DFT results

According to HSE06 hybrid DFT, interstitial C near the interface of Al2O3 on 4H-SiC(0001) (4.0 Å into the amorphous Al2O3 from interface 2, the C face, (000-1), of 4H-SiC against Al2O3, bonded to 1 Al + 2 O at charge +2, bonded to 5 Al at charge -4) (remark: one site in one model; its depth differs with its charge; this method missed its lab check) has an isotropic part of the C-13 hyperfine tensor on the atom with the most spin, charge state -1 of 54.7 MHz.